DFT results

[LDA] Hg1 S4 Zn3 [Pm, #6], substitutional P impurity at the S site (site 3 of 4), substitution level 1/16 (remark: doubtful: it includes the strain energy of another functional's geometry): substitution energy E_sub = 2.45 eV
[r2SCAN+rVV10+SOC] Ga3 Rh4 Sc1 [Pmmm, #47], neutral interstitial C atom, periodic cell with 32 atoms: electronic DOS in a window of about ±0.4 eV centered on the Fermi energy = 0.315 states/eV per atom
[TM] Au1 Ga6 Ru5 [Immm, #71]: electronic DOS in a window of about ±0.4 eV centered on the Fermi energy = 0.473 states/eV per atom
[PBEsol] As1 Ru6 Ti5 [Immm, #71]: bulk modulus = 239 GPa
[r2SCAN] CsAuF6 [R-3m], (11-20) surface, 8.1 Å film: ionization potential (IP) = 9.22 eV
[r2SCAN+rVV10] barium iron tantalate [Fm-3m, #225], neutral missing Ta atom, 40-atom supercell, elemental reference states (remark: not the ground state): E_form = 12.73 eV
[PBEsol] Sc4ZrRu5 [P4/mmm], (110) surface, 9.0 Å film: electronic DOS in a window of about ±0.2 eV centered on the Fermi energy = 1.006 states/eV per atom
[r2SCAN] ScZrBi [P4/nmm], (001) surface, 7.9 Å film: mean nearest-neighbour distance = 3.034 Å, film thickness (nucleus to nucleus) = 4.774 Å, shortest interatomic distance = 3.034 Å